Crystal & System & Functional & Remark & ¹⁷⁷Hf Fermi contact hyperfine interaction [MHz] & ¹⁷⁷Hf anisotropic hyperfine parameter b (A∥ = a + 2b) [MHz] \\
\hline
monoclinic HfO$_{2}$ & Se substitutional on O, charge +1, spin 1/2, on the O site with 3 Hf at a mean 2.08 Å, about C1 symmetry, nucleus: Hf with 6 O at 2.04 to 2.19 Å and 1 Se at 2.49 Å, 2.49 Å from the atom with the most spin & hybrid DFT (HSE06) & this charge is never the stable one; the isotropic part lacks core polarization & -13.7 & -0.65 \\